When an ordered monolayer of the amine C4H11N (R-NH2 → RNH2*, R = butyl) on bare ZrN(100) surface (packing density 4.77 molecules/nm², 1 per supercell) is calculated with rev-vdW-DF2 (remark: this kind of calculation missed its lab check; such changes were mostly too negative; its size may be too small, as electrons can leak through the layer), the ΔWF upon coating is -1.03 eV.
When an ordered monolayer of the phosphonic acid C8H19O3P (R-PO(OH)2 → RPO3H* + H*, R = octyl, H* on a surface anion) on bare GaN(101̄0) surface (packing density 4.06 molecules/nm², 2 per supercell) is calculated with rev-vdW-DF2 (remark: this kind of calculation missed its lab check; such tilts were far too large; protons moved, so the layer isn't quite the equation's product), the average tilt of the tails away from the perpendicular to the surface is 43 °.
When bilayer GeI₂ (parallel, AbC BcA stacking) (stacking listed bottom to top, anions in uppercase) is calculated with r2SCAN+rVV10 (remark: not checked against measurements), the E − E(AbC AbC) is 3.75 meV per unit cell.
We ran r2SCAN on r2SCAN+rVV10 geometries on a W atom (in C5O5W; bonded to 5 C, and to Ti of the surface) of the adsorbed product of the step W(CO)6 → W(CO)5* + CO* on bare TiN(100) (coverage 0.86 per nm²) (remark: the program warned about the relaxation's electronic state; the product may have lower forms) and found that its ground-state q_Bader(W) is 1.38 e, its Bader charge of W with the core hole (hole charge included) is 1.05 e and its core-hole-induced increase in the adsorbate's Bader electron count (overestimates CT) is 0.64.
We ran r2SCAN+rVV10 on an O atom (in Cl2H2O2W; bonded to H and W; accepting an H bond from O; one of 2 alike) of the adsorbed product of the step O-WCl3(OH)* + H2O → O-WCl2(OH)2* + HCl (earlier: WCl5 binds at O-H and loses Cl as HCl, then H2O replaces the grafted group's Cl with OH, releasing HCl) on α-cristobalite SiO2(101) with 4.9 single silanols per nm² (coverage 0.61 per nm²) (remark: the product may have lower forms) and found that its d_O-H is 0.97 angstrom, its d_O-W is 1.93 angstrom, its d(H···A) of the H-bond accepted from O is 1.73 angstrom and its perpendicular height above the outermost heavy atom of the adsorbate-free substrate is 1.2 angstrom.
When cubic SrTiO₃ (Pm-3m) with Ge at 12.5% of the Ti positions and a dopant density of 2.1 × 10²¹ /cm³ (neutral dopants in a periodic supercell, undoped r2SCAN lattice parameters, without SOC) is calculated with TASK on r2SCAN geometries (remark: not checked against measurements), the dopant-induced shift of the lowest CBM sublevel is -27.580 eV, the spectral weight of the lowest sublevel of the split CBM is 8 %, the ΔE_C on doping, 2nd-lowest sublevel of the split edge is 0.040 eV, the CB-edge spectral weight in the 2nd-lowest split level is 64 %, the shift of the third-lowest component of the split CBM relative to the undoped CBM is 0.426 eV and the spectral weight of the third-lowest CBM-derived level is 25 %.
When C on O's site in rutile SnO2 in P42/mnm (charge +3, spin 1/2, about C1 symmetry, nucleus: O with 1 C at 1.37 Å and 2 Sn at 2.12 to 2.17 Å, 1.37 Å from the atom with the most spin) is calculated with DFT-HSE06 (remark: this charge is never the stable one; a lower, rearranged state exists), the p contribution to the site's PAW-sphere spin magnetisation is 0.125 electrons.
When an O atom (bonded to 1 Ga and 3 Zn; 3.06 Å from the defect) at an O vacancy holding one H (charge +1; as H on metal; the missing O was bonded to 1 Ga and 2 Zn; nearest metals Zn at 1.7 Å, Zn at 2.0 Å, Ga at 2.9 Å, Ga at 3.0 Å and Ga at 3.4 Å) in amorphous Ga-Zn mixed oxide with a molar Ga-to-Zn ratio of 1:1 is calculated with HSE06 on r2SCAN geometries (remark: such values missed their lab check; a learned potential made the glass), the ¹⁷O quadrupole coupling constant (C_Q) is 3.89 MHz.